First-principles data

Formula & Symmetry & System & Functional & Mean distance to the nearest neighbour [Å] & Distance between the film's outermost nuclei [Å] & Shortest distance between two atoms [Å] \\
\hline
BaSn$_{2}$Te$_{3}$ & No. 164 & (10-10) surface plane, 15.9 Å film & PBEsol & 3.042 & 14.64 & 2.831 \\